Calculated properties

YbAu3 [Pmmn], (100) surface, 9.9 Å film; HSE06 (remark: doubtful); near-Fermi-level density of states (DOS, window half-width ≈ 0.2 eV): 0.291 states/eV per atom
Zr2NbIn [P4/mmm], (110) slab, film thickness 12.4 Å; HSE06; near-Fermi-level density of states (DOS, window half-width ≈ 0.2 eV): 0.848 states/eV per atom
Zr3PdZn2 [P4/mmm], (101) slab, film thickness 12.5 Å; HISS; near-Fermi-level density of states (DOS, window half-width ≈ 0.2 eV): 0.487 states/eV per atom
BiTeSe4 [P-1]; HSE06+D3(BJ); near-Fermi-level density of states (DOS, window half-width ≈ 0.2 eV): 0.467 states/eV per atom
RhPd2Cu5 [I4/mmm]; HSE06; near-Fermi-level density of states (DOS, window half-width ≈ 0.2 eV): 0.400 states/eV per atom
Ta2Co6B [Fm-3m], (111) slab, film thickness 16.9 Å; r2SCAN; near-Fermi-level density of states (DOS, window half-width ≈ 0.2 eV): 0.459 states/eV per atom; spin polarization ratio near the Fermi energy: -48.33 %; maximum spin magnetic moment on a single atom: 1.192 Bohr magnetons
PdNiSb [F-43m], (110) slab, film thickness 4.1 Å; r2SCAN+rVV10; near-Fermi-level density of states (DOS, window half-width ≈ 0.2 eV): 0.661 states/eV per atom
RhPt2Ni2Al5 [P4/mmm], (110) slab, film thickness 4.2 Å; r2SCAN+rVV10; near-Fermi-level density of states (DOS, window half-width ≈ 0.2 eV): 0.559 states/eV per atom